Computed values

Formula  Symmetry  Case  Method  Remark  Result
TaW3  Immm, No. 71  (010) facet, 9.0 Å thick  optB86b-vdW  -  density of states within about 0.2 eV of the Fermi level 0.681 states/eV per atom
HfSn3S2Se6  Pm, No. 6  substitutional I on the S site (IS) (next to 1 Hf and 2 Sn), 1-in-4 replacement  HSE06+D3(BJ)  doubtful: it includes the strain energy of another functional's geometry  substitution energy -0.02 eV
YPdZnGe2  I-4m2  Li substituting for Pd, 1 in 5  BEEF-vdW  -  density of states within about 0.4 eV of the Fermi level 0.250 states/eV per atom
Pd3Sn  I4/mmm, No. 139  (100) facet, 6.1 Å thick  r²SCAN  -  surface energy 1.40 J/m²
Ce6CoSn2  P-62m, No. 189  -  GGA-PBEsol  -  energy of formation -0.31 eV per atom
TiRhCu2  I4/mmm, No. 139  -  HSE  -  density of states within about 0.2 eV of the Fermi level 0.310 states/eV per atom; mean Fermi velocity 5.343 10⁵ m/s
Ni2AuZn  -  thin film exposing the (100) face, slab thickness of about 8 Å, surface indexed in the ordered cell  HSE12s  doubtful: the cells may be in different spin or electronic states, so their differences needn't come from the stated change  work function 4.86 eV
NiAs-type ScTe  P63/mmc  Nb substituting for Sc, 1 in 24  PBEsol+DMFT  -  largest lasting moment of a d shell in the paramagnet 0.494 μB; largest instantaneous moment of a d shell 1.857 μB
Zr4Zn2In5  P2/m, No. 10  -  r²SCAN  -  energy of formation -0.40 eV per atom
AuCuZn2  Pmmn  (100) surface, 4.4 Å film  GGA-PBEsol  -  surface energy 1.03 J/m²
TaW3S4Se4  Pmm2, No. 25  neutral Se vacancy defect (VSe) (next to 3 W), 24 atoms/cell  r²SCAN+D3(BJ)  -  mean outward shift of the defect site's first shell of neighbours -0.057 Å; largest shift of a host atom 0.066 Å
Ca4CuNi  Pmn21, No. 31  -  HSE  doubtful: it includes the strain energy of another functional's geometry  energy of formation -0.08 eV per atom
Ni4Cu3Zn  I4/mmm, No. 139  (100) facet, 9.9 Å thick  SOGGA  doubtful: it includes the strain energy of another functional's geometry  surface energy 2.21 J/m²
Ni3In  P63/mmc  Ag substituting for Ni, 5.56% Ag  LDA  -  density of states within about 0.4 eV of the Fermi level 1.300 states/eV per atom; largest spin moment on one atom 0.003 μB
Ru  R-3m, No. 166  (11-20) facet, 6.7 Å thick  SG4  doubtful: it includes the strain energy of another functional's geometry  surface energy 3.73 J/m²
LaCoAl  P21/c, No. 14  -  SevenNet-l3i5 (machine-learned potential)  -  energy of formation -0.42 eV per atom
Sc6PdSi2  P31m  neutral Pd-on-Sc antisite (4-fold site), 27-atom cell  N12  -  density of states within about 0.4 eV of the Fermi level 1.164 states/eV per atom
SrNiGe2  R-3m  (11-20) surface, 8.0 Å film  r²SCAN  -  work function 3.48 eV
Cu2In2Se3S  C2  -  r²SCAN  -  density 5.484 g/cm³; mean distance to the nearest neighbour 2.395 Å; lattice constant a 12.88 Å; lattice constant b 5.729 Å; lattice constant c 5.734 Å; β of the conventional cell 116.4 °
Na2LiCoH6  Fm-3m, No. 225  -  HSE  -  lattice constant a 7.001 Å; density 2.282 g/cm³; mean distance to the nearest neighbour 1.776 Å; shortest distance between two atoms 1.548 Å
Ga7AlN5As3  Cm  neutral As vacancy (site 3 of 3), 32-atom cell, from the pure elements  HSE  doubtful: it includes the strain energy of another functional's geometry  defect formation energy -0.16 eV
CrPt5  Cmmm, No. 65  (010) facet, 5.8 Å thick  HSE  -  work function 5.43 eV
Mn3Ga4  R-3m  (10-11) surface, 10.6 Å film  r²SCAN+rVV10  -  net moment 1.46 μB per atom
Y5AuTe4  I4/m  (001) surface, 6.1 Å film  GGA-PBEsol  -  surface energy 0.54 J/m²
BaCo2N2  -  thin film exposing the (101) face, ~8 Å thick, indexed on the ordered crystal's axes, outermost Co replaced by Fe  WC  -  calculated band gap 0.00 eV
VWAl  P3m1, No. 156  (11-20) facet, 4.3 Å thick  GGA-PBEsol  -  density of states within about 0.2 eV of the Fermi level 1.154 states/eV per atom
Sc3MnRu2  P4/mmm, No. 123  -  vdW-DF2  -  net moment 0.45 μB per atom
Rh2CuSi  P4/mmm, No. 123  substitutional In on the Si site (InSi), 1-in-8 replacement  GGA-PBEsol  -  substitution energy 2.26 eV
SrCuAs  P63/mmc, No. 194  (11-20) facet, 6.3 Å thick  HSE  doubtful: this k-mesh is coarse for a metal  ionization potential 4.09 eV
InBiS2  -  thin film exposing the (100) face, ~12 Å thick, indexed on the ordered crystal's axes, outermost S replaced by Te  HSE  -  calculated band gap 0.00 eV
RbSb2  C2/m, No. 12  (110) facet, 4.0 Å thick  HISS  doubtful: the k-mesh, or the interpolation on it, may be too coarse  calculated band gap 0.18 eV
MgSnP  P4/nmm, No. 129  -  v2-sregTM  -  density of states within about 0.2 eV of the Fermi level 0.236 states/eV per atom